Relaxed structures from a DFT study of Co(tmeda)Cl2 adsorbed on Si-terminated CoSi2(111) precovered with 8.1 Cl per nm²

They can include metastable forms and reference structures, such as a clean host or a free molecule. Learned potentials proposed many of the starting structures, and made any amorphous part.

A slab (Cl12Co48Si96), relaxed in rev-vdW-DF2 with the first 72 atoms held:
156
Lattice="13.1029 0 0 -6.5515 11.3475 0 0 0 27.5" pbc="T T F"
Si 4.368 0 6
Si 10.919 0 6
Si 1.092 1.891 6
Si 7.643 1.891 6
Si -2.184 3.783 6
Si 4.368 3.783 6
Si 1.092 5.674 6
Si 7.643 5.674 6
Si -2.184 7.565 6
Si 4.368 7.565 6
Si -5.46 9.456 6
Si 1.092 9.456 6
Co 2.184 0 6.772
Co 8.735 0 6.772
Co -1.092 1.891 6.772
Co 5.46 1.891 6.772
Co 2.184 3.783 6.772
Co 8.735 3.783 6.772
Co -1.092 5.674 6.772
Co 5.459 5.674 6.772
Co -4.368 7.565 6.772
Co 2.184 7.565 6.772
Co -1.092 9.456 6.772
Co 5.459 9.456 6.772
Si 0 0 7.544
Si 6.551 0 7.544
Si 3.276 1.891 7.544
Si 9.827 1.891 7.544
Si 0 3.783 7.544
Si 6.551 3.783 7.544
Si -3.276 5.674 7.544
Si 3.276 5.674 7.544
Si 0 7.565 7.544
Si 6.551 7.565 7.544
Si -3.276 9.456 7.544
Si 3.276 9.456 7.544
Si 2.184 0 9.088
Si 8.735 0 9.088
Si -1.092 1.891 9.088
Si 5.46 1.891 9.088
Si 2.184 3.783 9.088
Si 8.735 3.783 9.088
Si -1.092 5.674 9.088
Si 5.459 5.674 9.088
Si -4.368 7.565 9.088
Si 2.184 7.565 9.088
Si -1.092 9.456 9.088
Si 5.459 9.456 9.088
Co 0 0 9.861
Co 6.551 0 9.861
Co 3.276 1.891 9.861
Co 9.827 1.891 9.861
Co 0 3.783 9.861
Co 6.551 3.783 9.861
Co -3.276 5.674 9.861
Co 3.276 5.674 9.861
Co 0 7.565 9.861
Co 6.551 7.565 9.861
Co -3.276 9.456 9.861
Co 3.276 9.456 9.861
Si 4.368 0 10.633
Si 10.919 0 10.633
Si 1.092 1.891 10.633
Si 7.643 1.891 10.633
Si -2.184 3.783 10.633
Si 4.368 3.783 10.633
Si 1.092 5.674 10.633
Si 7.643 5.674 10.633
Si -2.184 7.565 10.633
Si 4.368 7.565 10.633
Si -5.46 9.456 10.633
Si 1.092 9.456 10.633
Si 0.001 0.002 12.135
Si 6.553 0.002 12.135
Si 3.277 1.893 12.135
Si 9.829 1.893 12.135
Si 0.001 3.785 12.135
Si 6.553 3.785 12.135
Si -3.274 5.676 12.135
Si 3.277 5.676 12.135
Si 0.001 7.567 12.135
Si 6.553 7.567 12.135
Si -3.274 9.459 12.135
Si 3.277 9.459 12.135
Co 4.374 0.011 13.017
Co 10.925 0.011 13.017
Co 1.098 1.902 13.017
Co 7.65 1.902 13.017
Co -2.178 3.793 13.017
Co 4.374 3.793 13.017
Co 1.098 5.684 13.017
Co 7.65 5.684 13.017
Co -2.178 7.576 13.017
Co 4.374 7.576 13.017
Co -5.453 9.467 13.017
Co 1.098 9.467 13.017
Si 2.184 -0.001 13.548
Si 8.735 -0.001 13.548
Si -1.092 1.891 13.548
Si 5.459 1.891 13.549
Si 2.184 3.782 13.548
Si 8.735 3.782 13.548
Si -1.092 5.673 13.548
Si 5.459 5.673 13.548
Si -4.368 7.564 13.548
Si 2.184 7.564 13.548
Si -1.092 9.456 13.548
Si 5.459 9.456 13.548
Si 0.659 1.142 15.297
Si 7.211 1.142 15.297
Si 3.935 3.033 15.297
Si 10.487 3.033 15.297
Si 0.659 4.924 15.297
Si 7.211 4.924 15.297
Si -2.616 6.816 15.297
Si 3.935 6.816 15.297
Si 0.659 8.707 15.297
Si 7.211 8.707 15.297
Si -2.616 10.598 15.297
Si 3.935 10.598 15.297
Co 5.018 1.125 15.611
Co 11.569 1.125 15.611
Co 1.742 3.017 15.611
Co 8.293 3.017 15.611
Co -1.534 4.908 15.611
Co 5.018 4.908 15.611
Co 1.742 6.799 15.611
Co 8.293 6.799 15.611
Co -1.534 8.691 15.611
Co 5.018 8.691 15.611
Co -4.81 10.582 15.611
Co 1.742 10.582 15.611
Si 2.829 1.118 16.631
Si 9.381 1.119 16.631
Si -0.446 3.01 16.631
Si 6.105 3.01 16.631
Si 2.83 4.901 16.631
Si 9.381 4.901 16.631
Si -0.446 6.792 16.631
Si 6.105 6.792 16.631
Si -3.722 8.684 16.631
Si 2.83 8.683 16.631
Si -0.446 10.575 16.631
Si 6.105 10.574 16.631
Cl 2.855 1.162 18.692
Cl 9.405 1.161 18.692
Cl -0.421 3.053 18.692
Cl 6.13 3.054 18.692
Cl 2.854 4.944 18.692
Cl 9.406 4.944 18.692
Cl -0.421 6.836 18.692
Cl 6.13 6.835 18.692
Cl -3.697 8.726 18.692
Cl 2.855 8.727 18.692
Cl -0.422 10.618 18.692
Cl 6.13 10.619 18.692

A slab (Cl12Co48Si96), relaxed in rev-vdW-DF2 with the first 72 atoms held:
156
Lattice="13.1029 0 0 -6.5515 11.3475 0 0 0 27.5" pbc="T T F"
Si 4.368 0 6
Si 10.919 0 6
Si 1.092 1.891 6
Si 7.643 1.891 6
Si -2.184 3.783 6
Si 4.368 3.783 6
Si 1.092 5.674 6
Si 7.643 5.674 6
Si -2.184 7.565 6
Si 4.368 7.565 6
Si -5.46 9.456 6
Si 1.092 9.456 6
Co 2.184 0 6.772
Co 8.735 0 6.772
Co -1.092 1.891 6.772
Co 5.46 1.891 6.772
Co 2.184 3.783 6.772
Co 8.735 3.783 6.772
Co -1.092 5.674 6.772
Co 5.459 5.674 6.772
Co -4.368 7.565 6.772
Co 2.184 7.565 6.772
Co -1.092 9.456 6.772
Co 5.459 9.456 6.772
Si 0 0 7.544
Si 6.551 0 7.544
Si 3.276 1.891 7.544
Si 9.827 1.891 7.544
Si 0 3.783 7.544
Si 6.551 3.783 7.544
Si -3.276 5.674 7.544
Si 3.276 5.674 7.544
Si 0 7.565 7.544
Si 6.551 7.565 7.544
Si -3.276 9.456 7.544
Si 3.276 9.456 7.544
Si 2.184 0 9.088
Si 8.735 0 9.088
Si -1.092 1.891 9.088
Si 5.46 1.891 9.088
Si 2.184 3.783 9.088
Si 8.735 3.783 9.088
Si -1.092 5.674 9.088
Si 5.459 5.674 9.088
Si -4.368 7.565 9.088
Si 2.184 7.565 9.088
Si -1.092 9.456 9.088
Si 5.459 9.456 9.088
Co 0 0 9.861
Co 6.551 0 9.861
Co 3.276 1.891 9.861
Co 9.827 1.891 9.861
Co 0 3.783 9.861
Co 6.551 3.783 9.861
Co -3.276 5.674 9.861
Co 3.276 5.674 9.861
Co 0 7.565 9.861
Co 6.551 7.565 9.861
Co -3.276 9.456 9.861
Co 3.276 9.456 9.861
Si 4.368 0 10.633
Si 10.919 0 10.633
Si 1.092 1.891 10.633
Si 7.643 1.891 10.633
Si -2.184 3.783 10.633
Si 4.368 3.783 10.633
Si 1.092 5.674 10.633
Si 7.643 5.674 10.633
Si -2.184 7.565 10.633
Si 4.368 7.565 10.633
Si -5.46 9.456 10.633
Si 1.092 9.456 10.633
Si 0 0 12.135
Si 6.552 0 12.135
Si 3.276 1.891 12.135
Si 9.827 1.891 12.135
Si 0 3.782 12.135
Si 6.552 3.783 12.135
Si -3.276 5.674 12.135
Si 3.276 5.674 12.135
Si 0 7.565 12.135
Si 6.552 7.565 12.135
Si -3.275 9.456 12.135
Si 3.276 9.456 12.134
Co 4.372 0.008 13.017
Co 10.924 0.008 13.017
Co 1.097 1.899 13.018
Co 7.648 1.899 13.017
Co -2.179 3.79 13.017
Co 4.372 3.791 13.017
Co 1.097 5.682 13.017
Co 7.648 5.682 13.018
Co -2.179 7.573 13.017
Co 4.372 7.573 13.018
Co -5.455 9.464 13.017
Co 1.097 9.464 13.018
Si 5.458 1.888 13.548
Si 12.009 1.888 13.549
Si 2.182 3.779 13.548
Si 8.734 3.779 13.548
Si -1.094 5.67 13.548
Si 5.458 5.671 13.549
Si 2.182 7.562 13.549
Si 8.734 7.562 13.548
Si -1.094 9.453 13.548
Si 5.458 9.454 13.547
Si -4.37 11.344 13.549
Si 2.182 11.344 13.548
Si 0.655 1.135 15.296
Si 7.208 1.135 15.296
Si 3.931 3.026 15.296
Si 10.483 3.026 15.296
Si 0.656 4.917 15.295
Si 7.207 4.917 15.295
Si -2.619 6.809 15.295
Si 3.931 6.808 15.297
Si 0.656 8.7 15.295
Si 7.207 8.7 15.296
Si -2.62 10.592 15.296
Si 3.932 10.591 15.296
Co 5.014 1.119 15.609
Co 11.565 1.119 15.61
Co 1.738 3.009 15.608
Co 8.29 3.01 15.609
Co -1.538 4.901 15.609
Co 5.014 4.901 15.609
Co 1.738 6.792 15.61
Co 8.29 6.792 15.609
Co -1.537 8.684 15.609
Co 5.014 8.683 15.608
Co -4.813 10.575 15.61
Co 1.738 10.574 15.608
Si 2.826 1.111 16.63
Si 9.376 1.11 16.631
Si -0.45 3.003 16.631
Si 6.101 3.002 16.63
Si 2.825 4.892 16.631
Si 9.377 4.893 16.63
Si -0.451 6.784 16.63
Si 6.102 6.784 16.629
Si -3.726 8.675 16.631
Si 2.825 8.676 16.629
Si -0.45 10.567 16.63
Si 6.101 10.567 16.63
Cl 2.853 1.157 18.691
Cl 9.403 1.158 18.692
Cl -0.425 3.047 18.692
Cl 6.127 3.05 18.691
Cl 2.851 4.935 18.692
Cl 9.404 4.939 18.691
Cl -0.423 6.833 18.691
Cl 6.128 6.838 18.689
Cl -3.698 8.72 18.692
Cl 2.862 8.726 18.69
Cl -0.42 10.615 18.691
Cl 6.125 10.608 18.691

A slab (Cl12Co48Si96), relaxed in rev-vdW-DF2 with the first 72 atoms held:
156
Lattice="13.1029 0 0 -6.5515 11.3475 0 0 0 27.5" pbc="T T F"
Si 4.368 0 6
Si 10.919 0 6
Si 1.092 1.891 6
Si 7.643 1.891 6
Si -2.184 3.783 6
Si 4.368 3.783 6
Si 1.092 5.674 6
Si 7.643 5.674 6
Si -2.184 7.565 6
Si 4.368 7.565 6
Si -5.46 9.456 6
Si 1.092 9.456 6
Co 2.184 0 6.772
Co 8.735 0 6.772
Co -1.092 1.891 6.772
Co 5.46 1.891 6.772
Co 2.184 3.783 6.772
Co 8.735 3.783 6.772
Co -1.092 5.674 6.772
Co 5.459 5.674 6.772
Co -4.368 7.565 6.772
Co 2.184 7.565 6.772
Co -1.092 9.456 6.772
Co 5.459 9.456 6.772
Si 0 0 7.544
Si 6.551 0 7.544
Si 3.276 1.891 7.544
Si 9.827 1.891 7.544
Si 0 3.783 7.544
Si 6.551 3.783 7.544
Si -3.276 5.674 7.544
Si 3.276 5.674 7.544
Si 0 7.565 7.544
Si 6.551 7.565 7.544
Si -3.276 9.456 7.544
Si 3.276 9.456 7.544
Si 2.184 0 9.088
Si 8.735 0 9.088
Si -1.092 1.891 9.088
Si 5.46 1.891 9.088
Si 2.184 3.783 9.088
Si 8.735 3.783 9.088
Si -1.092 5.674 9.088
Si 5.459 5.674 9.088
Si -4.368 7.565 9.088
Si 2.184 7.565 9.088
Si -1.092 9.456 9.088
Si 5.459 9.456 9.088
Co 0 0 9.861
Co 6.551 0 9.861
Co 3.276 1.891 9.861
Co 9.827 1.891 9.861
Co 0 3.783 9.861
Co 6.551 3.783 9.861
Co -3.276 5.674 9.861
Co 3.276 5.674 9.861
Co 0 7.565 9.861
Co 6.551 7.565 9.861
Co -3.276 9.456 9.861
Co 3.276 9.456 9.861
Si 4.368 0 10.633
Si 10.919 0 10.633
Si 1.092 1.891 10.633
Si 7.643 1.891 10.633
Si -2.184 3.783 10.633
Si 4.368 3.783 10.633
Si 1.092 5.674 10.633
Si 7.643 5.674 10.633
Si -2.184 7.565 10.633
Si 4.368 7.565 10.633
Si -5.46 9.456 10.633
Si 1.092 9.456 10.633
Si 0.001 0.001 12.135
Si 6.552 0.001 12.135
Si 3.276 1.893 12.135
Si 9.828 1.892 12.135
Si 0.001 3.784 12.135
Si 6.552 3.784 12.135
Si -3.275 5.675 12.135
Si 3.276 5.675 12.135
Si 0.001 7.566 12.135
Si 6.552 7.566 12.135
Si -3.275 9.457 12.135
Si 3.277 9.457 12.135
Co 4.373 0.01 13.017
Co 10.925 0.009 13.017
Co 1.097 1.901 13.017
Co 7.649 1.901 13.017
Co -2.178 3.791 13.017
Co 4.373 3.792 13.017
Co 1.097 5.683 13.018
Co 7.649 5.683 13.017
Co -2.178 7.574 13.018
Co 4.373 7.574 13.017
Co -5.454 9.466 13.017
Co 1.097 9.466 13.018
Si 5.459 1.89 13.548
Si 12.01 1.889 13.548
Si 2.183 3.781 13.549
Si 8.734 3.781 13.548
Si -1.093 5.672 13.549
Si 5.459 5.672 13.548
Si 2.183 7.563 13.548
Si 8.734 7.563 13.548
Si -1.093 9.455 13.548
Si 5.459 9.455 13.548
Si -4.369 11.346 13.548
Si 2.183 11.346 13.548
Si 0.657 1.138 15.296
Si 7.208 1.138 15.296
Si 3.933 3.03 15.296
Si 10.484 3.029 15.296
Si 0.657 4.921 15.296
Si 7.209 4.921 15.295
Si -2.619 6.811 15.296
Si 3.933 6.812 15.296
Si 0.656 8.702 15.296
Si 7.209 8.703 15.296
Si -2.619 10.594 15.295
Si 3.933 10.594 15.296
Co 5.015 1.121 15.609
Co 11.567 1.121 15.61
Co 1.74 3.013 15.61
Co 8.291 3.013 15.61
Co -1.537 4.903 15.61
Co 5.016 4.905 15.609
Co 1.739 6.795 15.609
Co 8.291 6.795 15.609
Co -1.537 8.686 15.61
Co 5.016 8.686 15.609
Co -4.812 10.578 15.609
Co 1.739 10.578 15.608
Si 2.827 1.114 16.631
Si 9.378 1.114 16.629
Si -0.449 3.005 16.631
Si 6.103 3.005 16.631
Si 2.827 4.896 16.631
Si 9.378 4.897 16.631
Si -0.449 6.787 16.631
Si 6.103 6.787 16.631
Si -3.725 8.679 16.631
Si 2.827 8.678 16.63
Si -0.449 10.57 16.629
Si 6.102 10.57 16.631
Cl 2.854 1.159 18.692
Cl 9.401 1.158 18.69
Cl -0.423 3.051 18.692
Cl 6.127 3.052 18.692
Cl 2.856 4.947 18.691
Cl 9.406 4.942 18.692
Cl -0.421 6.834 18.692
Cl 6.129 6.833 18.692
Cl -3.697 8.726 18.692
Cl 2.852 8.735 18.69
Cl -0.412 10.62 18.69
Cl 6.129 10.616 18.692

A slab (C6Cl14Co49H16N2Si96, net moment 1.6 μB), relaxed in rev-vdW-DF2 with the first 72 atoms held:
183
Lattice="13.1029 0 0 -6.5515 11.3475 0 0 0 32.5" pbc="T T F"
Si 4.368 0 6
Si 10.919 0 6
Si 1.092 1.891 6
Si 7.643 1.891 6
Si -2.184 3.783 6
Si 4.368 3.783 6
Si 1.092 5.674 6
Si 7.643 5.674 6
Si -2.184 7.565 6
Si 4.368 7.565 6
Si -5.46 9.456 6
Si 1.092 9.456 6
Co 2.184 0 6.772
Co 8.735 0 6.772
Co -1.092 1.891 6.772
Co 5.46 1.891 6.772
Co 2.184 3.783 6.772
Co 8.735 3.783 6.772
Co -1.092 5.674 6.772
Co 5.459 5.674 6.772
Co -4.368 7.565 6.772
Co 2.184 7.565 6.772
Co -1.092 9.456 6.772
Co 5.459 9.456 6.772
Si 0 0 7.544
Si 6.551 0 7.544
Si 3.276 1.891 7.544
Si 9.827 1.891 7.544
Si 0 3.783 7.544
Si 6.551 3.783 7.544
Si -3.276 5.674 7.544
Si 3.276 5.674 7.544
Si 0 7.565 7.544
Si 6.551 7.565 7.544
Si -3.276 9.456 7.544
Si 3.276 9.456 7.544
Si 2.184 0 9.088
Si 8.735 0 9.088
Si -1.092 1.891 9.088
Si 5.46 1.891 9.088
Si 2.184 3.783 9.088
Si 8.735 3.783 9.088
Si -1.092 5.674 9.088
Si 5.459 5.674 9.088
Si -4.368 7.565 9.088
Si 2.184 7.565 9.088
Si -1.092 9.456 9.088
Si 5.459 9.456 9.088
Co 0 0 9.861
Co 6.551 0 9.861
Co 3.276 1.891 9.861
Co 9.827 1.891 9.861
Co 0 3.783 9.861
Co 6.551 3.783 9.861
Co -3.276 5.674 9.861
Co 3.276 5.674 9.861
Co 0 7.565 9.861
Co 6.551 7.565 9.861
Co -3.276 9.456 9.861
Co 3.276 9.456 9.861
Si 4.368 0 10.633
Si 10.919 0 10.633
Si 1.092 1.891 10.633
Si 7.643 1.891 10.633
Si -2.184 3.783 10.633
Si 4.368 3.783 10.633
Si 1.092 5.674 10.633
Si 7.643 5.674 10.633
Si -2.184 7.565 10.633
Si 4.368 7.565 10.633
Si -5.46 9.456 10.633
Si 1.092 9.456 10.633
Si 0.001 0.001 12.135
Si 6.552 0.002 12.134
Si 3.277 1.893 12.135
Si 9.828 1.893 12.135
Si 0.001 3.783 12.135
Si 6.552 3.784 12.135
Si -3.275 5.675 12.135
Si 3.276 5.674 12.134
Si 0 7.566 12.134
Si 6.553 7.566 12.135
Si -3.275 9.457 12.135
Si 3.276 9.458 12.135
Co 4.374 0.009 13.018
Co 10.924 0.009 13.018
Co 1.097 1.9 13.019
Co 7.648 1.901 13.018
Co -2.179 3.792 13.018
Co 4.372 3.792 13.02
Co 1.097 5.682 13.019
Co 7.649 5.683 13.018
Co -2.178 7.574 13.019
Co 4.373 7.574 13.018
Co -5.454 9.465 13.018
Co 1.096 9.466 13.018
Si 5.457 1.889 13.549
Si 12.009 1.889 13.547
Si 2.182 3.779 13.55
Si 8.734 3.78 13.548
Si -1.094 5.67 13.549
Si 5.459 5.67 13.547
Si 2.181 7.562 13.542
Si 8.735 7.562 13.548
Si -1.094 9.454 13.549
Si 5.458 9.452 13.548
Si -4.368 11.345 13.546
Si 2.181 11.345 13.547
Si 0.656 1.135 15.289
Si 7.206 1.136 15.292
Si 3.931 3.026 15.295
Si 10.482 3.027 15.292
Si 0.653 4.914 15.293
Si 7.207 4.918 15.292
Si -2.619 6.809 15.294
Si 3.929 6.807 15.288
Si 0.653 8.699 15.288
Si 7.209 8.699 15.289
Si -2.617 10.592 15.293
Si 3.929 10.592 15.288
Co 5.014 1.119 15.613
Co 11.563 1.118 15.61
Co 1.737 3.008 15.613
Co 8.288 3.01 15.611
Co -1.539 4.9 15.612
Co 5.013 4.901 15.61
Co 1.735 6.789 15.601
Co 8.29 6.792 15.612
Co -1.538 8.683 15.613
Co 5.013 8.683 15.617
Co -4.81 10.573 15.607
Co 1.736 10.574 15.611
Si 2.825 1.109 16.628
Si 9.376 1.112 16.616
Si -0.452 2.999 16.628
Si 6.101 3.003 16.629
Si 2.824 4.894 16.626
Si 9.376 4.893 16.629
Si -0.45 6.783 16.627
Si 6.102 6.784 16.616
Si -3.727 8.676 16.627
Si 2.82 8.674 16.6
Si -0.449 10.567 16.629
Si 6.105 10.57 16.597
Cl 2.854 1.151 18.698
Cl 9.392 1.174 18.7
Cl -0.43 3.041 18.701
Cl 6.123 3.041 18.7
Cl 2.849 4.935 18.698
Cl 9.4 4.933 18.7
Cl -0.434 6.818 18.697
Cl 6.138 6.788 18.702
Cl -3.704 8.716 18.703
Cl 2.78 8.671 18.684
Cl -0.427 10.608 18.704
Cl 6.182 10.65 18.679
H 5.233 8.703 20.408
H 3.535 10.578 20.569
H 7.374 8.736 21.266
H 5.071 11.069 21.3
C 4.725 8.938 21.355
C 4.235 10.362 21.392
H 3.891 8.23 21.463
H 6.137 6.751 21.922
H 6.952 10.338 21.944
H 1.629 10.567 21.875
H 9.524 1.217 22.193
C 7.004 9.264 22.161
N 5.653 8.737 22.511
H 2.198 8.981 22.484
C 2.188 10.059 22.68
N 3.579 10.594 22.715
C 5.773 7.288 22.815
C 10.074 0.703 23
H 7.676 9.108 23.008
H 11.094 1.104 23.056
H 4.79 6.892 23.101
H 6.473 7.154 23.646
H 1.714 10.235 23.649
H 9.569 0.86 23.959
Co 4.778 9.686 24.052
Cl 6.473 9.451 25.318
Cl 3.389 9.942 25.645

A slab (C6Cl14Co49H16N2Si96, net moment 3.4 μB), relaxed in rev-vdW-DF2 with the first 72 atoms held:
183
Lattice="13.1029 0 0 -6.5515 11.3475 0 0 0 32.5" pbc="T T F"
Si 4.368 0 6
Si 10.919 0 6
Si 1.092 1.891 6
Si 7.643 1.891 6
Si -2.184 3.783 6
Si 4.368 3.783 6
Si 1.092 5.674 6
Si 7.643 5.674 6
Si -2.184 7.565 6
Si 4.368 7.565 6
Si -5.46 9.456 6
Si 1.092 9.456 6
Co 2.184 0 6.772
Co 8.735 0 6.772
Co -1.092 1.891 6.772
Co 5.46 1.891 6.772
Co 2.184 3.783 6.772
Co 8.735 3.783 6.772
Co -1.092 5.674 6.772
Co 5.459 5.674 6.772
Co -4.368 7.565 6.772
Co 2.184 7.565 6.772
Co -1.092 9.456 6.772
Co 5.459 9.456 6.772
Si 0 0 7.544
Si 6.551 0 7.544
Si 3.276 1.891 7.544
Si 9.827 1.891 7.544
Si 0 3.783 7.544
Si 6.551 3.783 7.544
Si -3.276 5.674 7.544
Si 3.276 5.674 7.544
Si 0 7.565 7.544
Si 6.551 7.565 7.544
Si -3.276 9.456 7.544
Si 3.276 9.456 7.544
Si 2.184 0 9.088
Si 8.735 0 9.088
Si -1.092 1.891 9.088
Si 5.46 1.891 9.088
Si 2.184 3.783 9.088
Si 8.735 3.783 9.088
Si -1.092 5.674 9.088
Si 5.459 5.674 9.088
Si -4.368 7.565 9.088
Si 2.184 7.565 9.088
Si -1.092 9.456 9.088
Si 5.459 9.456 9.088
Co 0 0 9.861
Co 6.551 0 9.861
Co 3.276 1.891 9.861
Co 9.827 1.891 9.861
Co 0 3.783 9.861
Co 6.551 3.783 9.861
Co -3.276 5.674 9.861
Co 3.276 5.674 9.861
Co 0 7.565 9.861
Co 6.551 7.565 9.861
Co -3.276 9.456 9.861
Co 3.276 9.456 9.861
Si 4.368 0 10.633
Si 10.919 0 10.633
Si 1.092 1.891 10.633
Si 7.643 1.891 10.633
Si -2.184 3.783 10.633
Si 4.368 3.783 10.633
Si 1.092 5.674 10.633
Si 7.643 5.674 10.633
Si -2.184 7.565 10.633
Si 4.368 7.565 10.633
Si -5.46 9.456 10.633
Si 1.092 9.456 10.633
Si 0.002 0.001 12.135
Si 6.552 0.001 12.134
Si 3.277 1.892 12.134
Si 9.829 1.893 12.135
Si 0.001 3.784 12.135
Si 6.553 3.785 12.134
Si -3.275 5.676 12.135
Si 3.276 5.676 12.135
Si 0.001 7.567 12.135
Si 6.552 7.567 12.135
Si -3.275 9.458 12.135
Si 3.276 9.458 12.135
Co 4.373 0.009 13.019
Co 10.925 0.01 13.018
Co 1.099 1.9 13.018
Co 7.649 1.901 13.018
Co -2.178 3.792 13.017
Co 4.374 3.793 13.016
Co 1.097 5.684 13.018
Co 7.649 5.684 13.017
Co -2.179 7.575 13.019
Co 4.372 7.576 13.018
Co -5.454 9.466 13.019
Co 1.097 9.466 13.02
Si 5.458 1.889 13.543
Si 12.011 1.889 13.547
Si 2.183 3.781 13.546
Si 8.734 3.78 13.547
Si -1.093 5.672 13.548
Si 5.457 5.673 13.546
Si 8.734 7.563 13.549
Si 5.459 9.454 13.549
Si -4.368 11.345 13.55
Si 2.183 11.345 13.547
Si 2.182 7.563 13.55
Si -1.093 9.454 13.551
Si 0.658 1.137 15.293
Si 7.207 1.135 15.288
Si 3.933 3.028 15.288
Si 10.484 3.028 15.289
Si 0.658 4.92 15.292
Si 7.207 4.92 15.289
Si -2.619 6.811 15.294
Si 3.931 6.813 15.294
Si 0.655 8.701 15.297
Si 7.208 8.702 15.295
Si -2.621 10.59 15.296
Si 3.932 10.594 15.293
Co 5.013 1.118 15.605
Co 11.566 1.121 15.612
Co 1.742 3.011 15.607
Co 8.289 3.01 15.612
Co -1.536 4.902 15.608
Co 5.013 4.904 15.608
Co 1.738 6.795 15.614
Co 8.289 6.793 15.611
Co -1.537 8.685 15.614
Co 5.014 8.687 15.613
Co -4.813 10.576 15.614
Co 1.738 10.577 15.61
Si 2.828 1.113 16.627
Si 9.377 1.114 16.613
Si -0.446 3.006 16.613
Si 6.1 3.004 16.604
Si 2.828 4.895 16.627
Si 9.378 4.894 16.613
Si -0.45 6.784 16.634
Si 6.101 6.787 16.622
Si -3.726 8.676 16.635
Si 2.826 8.679 16.63
Si -0.45 10.571 16.628
Si 6.102 10.571 16.63
Cl 9.399 1.142 18.698
Cl 2.852 1.151 18.697
Cl 6.098 3.04 18.682
Cl -0.384 3.061 18.684
Cl 2.855 4.939 18.698
Cl 9.432 4.969 18.692
Cl -0.437 6.821 18.7
Cl 6.123 6.842 18.696
Cl -3.701 8.705 18.701
Cl 2.847 8.72 18.7
Cl -0.426 10.612 18.7
Cl 6.125 10.617 18.703
H 8.329 3.112 20.709
H 10.486 3.287 20.721
H 7.639 5.273 20.868
H 11.378 1.811 21.204
H 6 4.629 21.208
H 7.012 2.147 21.396
C 11.022 2.8 21.543
H 9.193 0.993 21.741
C 7.912 2.736 21.653
C 6.944 4.98 21.662
H -1.226 3.431 21.812
Cl -2.867 6.086 22.154
H 6.739 5.853 22.296
C 8.924 1.859 22.373
N 7.548 3.912 22.492
N 10.14 2.643 22.726
H 5.656 3.156 23.098
H 8.5 1.466 23.309
Co 9.381 4.507 23.316
H 11.227 0.971 23.475
C 6.59 3.528 23.555
C 10.895 1.972 23.805
H -1.328 2.577 24.057
H 7.017 2.753 24.201
H 6.373 4.404 24.177
H 10.265 1.881 24.698
Cl 9.242 4.569 25.456
